Simulation summary

With DFT-r2SCAN, we obtain for intermetallic TiCoRhGa (F-43m, #216) a N(E_F) of 0.31 per eV per atom.

With r2SCAN+rVV10, we obtain for Ba3Ta2S7 (barium tantalum sulfide) (I4/mmm, #139) a N(E_F) of 0.20 per eV per atom.

With DFT-r2SCAN, we obtain for YMgPt2P2 (yttrium magnesium platinum phosphide) (P63/mmc, #194) a N(E_F) of 0.31 per eV per atom.

With DFT-r2SCAN, we obtain for La2ZrRh4Ge3 (lanthanum zirconium rhodium germanide) (P-4m2, #115) a N(E_F) of 0.44 per eV per atom.

Calculations on intermetallic Tb2Mg3Ni2 (Cmmm, #65) with DFT-r2SCAN yield a N(E_F) of 0.63 per eV per atom.

Calculations on intermetallic HfTiRh (I4mm, #107) with DFT-r2SCAN yield a N(E_F) of 0.58 per eV per atom.

Calculations on Y4SbTe3 (Cmmm, #65) with r2SCAN+rVV10 yield a N(E_F) of 0.48 per eV per atom.

With r2SCAN+rVV10, we obtain for Sr19In8N7 (Fm-3m) a N(E_F) of 0.19 per eV per atom.